{"compound": "BaAl2SnO6", "space_group": "P4/mmm", "method": "MACE-MPA-0 (machine-learned potential)", "enthalpy of formation [eV/atom]": -2.37}
{"compound": "WTaTe4", "system": "ultrathin sheet", "method": "PET-MAD-S 1.6 (machine-learned potential)", "enthalpy of formation [eV/atom]": -0.25}